First-principles data

When K2CdF2Br2 (P4/mmm) is calculated with SevenNet-l3i5+D3(BJ) (machine-learned potential), the C11 is 52.65 GPa, the C12 is 16.31 GPa, the C13 is 4.00 GPa, the C33 is 23.16 GPa and the C44 is -1.36 GPa.
We ran MACE-MPA-0 (machine-learned potential) on ordered Ba0.5Ca0.5CdO2 (P4/mmm) and found that its C11 is 192.6 GPa, its C12 is 114.8 GPa, its C13 is 6.01 GPa, its C33 is 124.1 GPa and its C44 is -12.46 GPa.